r2SCAN meta-GGA predicts that ordered Ge0.125Si0.875 (Cm, No. 8) (-2.4% biaxial strain in the (001) plane, other dimensions held) has a lowest zone-center optical phonon frequency (negative if imaginary) of 91.97 1/cm.

DFT (PBEsol) gives MgCd4ZnS6 (P3m1, No. 156) a lowest zone-center optical phonon frequency (negative if imaginary) of 27.46 1/cm, a ⟨ε_∞⟩ of 5.799, a lattice thermal conductivity (κ_xx + κ_yy + κ_zz)/3 at 300 K of 7.954 W/m·K, a lattice thermal conductivity perpendicular to the c axis at 300 K of 8.850 W/m·K, a lattice thermal conductivity (κ_xx + κ_yy + κ_zz)/3 at 300 K with one isotope per element of 8.233 W/m·K and a directionally averaged long-wavelength refractive index of 2.408.